Computed values

BaIrGa2 [P6_3/mmc], Ga-site Zn, 1 in 16 by vdW-DF3-opt2 → energy of substitution 0.51 eV
NaCl-type indium(II) selenide(001) surface, 17.4 Å film by HSE12s → calculated energy band gap 0.00 eV; vs measured: bulk InSe (phase not stated): band gap = 1.2 eV
Zr4FeAg, (110)-oriented film, about 9 Å thick, with Hf for the outermost Zr by vdW-DF-cx → workfunction 2.79 eV
Fe7Ga [I4/mmm] by GGA-PBEsol → average DOS within approximately ±0.4 eV of the Fermi level 0.933 states/eV per atom, spin polarization around the Fermi energy 2.87 %, maximum local spin moment 2.335 μB
Pb4SSe3 [P2_1/m], neutral vacancy on the Se sublattice (site 3 of 3), 32-atom cell by TASK → calculated largest energy gap near the Fermi level 0.913 eV, calculated HOMO-LUMO energy gap ΔEHL 0.913 eV
YHfIr2 [P4/mmm], (110) surface, 4.5 Å film by LDA → calculated energy band gap 0.00 eV
Fe3B2(101) surface [P4/mbm], 7.5 Å film by LDA → net magnetization 0.97 μB/atom
TaAl2C2 [P63/mmc], neutral B interstitial, 40-atom cell by r²SCAN (remark: doubtful: the average over energy may be far from the value at the Fermi level itself, and can even change the other way) → average DOS within approximately ±0.4 eV of the Fermi level 0.215 states/eV per atom